DFT results

[r2SCAN meta-GGA] Ba2GeS4 (Ama2): crystal density = 3.852 g cm⁻³, mean nearest-neighbour distance = 2.452 Å, lattice parameter along the a axis = 10.25 Å, b = 10.71 Å, c-axis lattice parameter = 7.471 Å, average of the 4 shortest interatomic distances from the Ge site = 2.230 Å [experimental value: Ba2GeS4 (orthorhombic, Pnma): density 4.185 g/cm³ (calculated from X-ray cell)]
[r2SCAN meta-GGA] ordered Hf0.25Zr0.75Al (Cm): crystal density = 5.990 g cm⁻³, mean nearest-neighbour distance = 2.757 Å, lattice parameter along the a axis = 6.679 Å, b = 8.549 Å, c-axis lattice parameter = 5.687 Å, conventional unit cell angle β = 107.0 degrees
[r2SCAN meta-GGA] ZrMoN2 (Pmmn): crystal density = 8.117 g cm⁻³, mean nearest-neighbour distance = 2.208 Å, lattice parameter along the a axis = 3.142 Å, b = 4.408 Å, c-axis lattice parameter = 6.357 Å, average of the 6 shortest interatomic distances from the Mo site = 2.217 Å
[r2SCAN meta-GGA] Ag2CuAl (Pmmm): crystal density = 8.370 g cm⁻³, mean nearest-neighbour distance = 2.737 Å, lattice parameter along the a axis = 2.909 Å, b = 3.686 Å, c-axis lattice parameter = 5.667 Å, average of the 12 shortest interatomic distances from the Ag site = 2.785 Å
[HSE06 hybrid DFT] Tl2SBr3Cl3 (Fmm2): crystal density = 4.907 g cm⁻³, mean nearest-neighbour distance = 2.643 Å, lattice parameter along the a axis = 10.11 Å, b = 10.28 Å, c-axis lattice parameter = 10.25 Å, mean Cl NN distance = 2.305 Å
[HSE06 hybrid DFT] Li2ZnPbO4 (I-42m): crystal density = 5.917 g cm⁻³, mean nearest-neighbour distance = 1.990 Å, lattice parameter along the a axis = 4.701 Å, c-axis lattice parameter = 8.903 Å, average of the 4 shortest interatomic distances from the Zn site = 1.981 Å
[r2SCAN meta-GGA] BaSI (Immm): crystal density = 4.111 g cm⁻³, mean nearest-neighbour distance = 2.950 Å, lattice parameter along the a axis = 4.555 Å, b = 6.873 Å, c-axis lattice parameter = 15.29 Å, mean first-shell distance ⟨R⟩ for the S site = 2.120 Å
[HSE06 hybrid DFT] RaMgBiH (P3m1): crystal density = 6.759 g cm⁻³, mean nearest-neighbour distance = 2.384 Å, lattice parameter along the a axis = 4.878 Å, c-axis lattice parameter = 5.488 Å, average of the 3 shortest interatomic distances from the Bi site = 2.878 Å
[r2SCAN meta-GGA] Ag6TeS6 (R-3m): crystal density = 5.836 g cm⁻³, mean nearest-neighbour distance = 2.452 Å, lattice parameter along the a axis = 11.57 Å, c-axis lattice parameter = 7.122 Å, average of the 3 shortest interatomic distances from the S site = 2.522 Å
[r2SCAN meta-GGA] Y2S2Te (Immm): crystal density = 4.051 g cm⁻³, mean nearest-neighbour distance = 2.794 Å, lattice parameter along the a axis = 4.197 Å, b = 5.355 Å, c-axis lattice parameter = 13.48 Å, average of the 6 shortest interatomic distances from the Y site = 2.843 Å
[r2SCAN meta-GGA] SnSi13 (R3m): crystal density = 2.723 g cm⁻³, mean nearest-neighbour distance = 2.367 Å, lattice parameter along the a axis = 3.902 Å, c-axis lattice parameter = 67.13 Å, average of the 4 shortest interatomic distances from the Sn site = 2.517 Å
[r2SCAN meta-GGA] Cs2Na2OAt2 (I4/mmm): crystal density = 4.760 g cm⁻³, mean nearest-neighbour distance = 2.923 Å, lattice parameter along the a axis = 5.284 Å, c-axis lattice parameter = 18.68 Å, average of the 2 shortest interatomic distances from the Na site = 2.642 Å